{"formula": "trigonal WRbCs3SeO6", "sg": "P3", "xc": "PBE", "remark": "doubtful: it includes the strain energy of another functional's geometry", "energy of mixing from Cs4WSeO6 and Rb4WSeO6 in the P3 structure [meV/atom]": 2.939}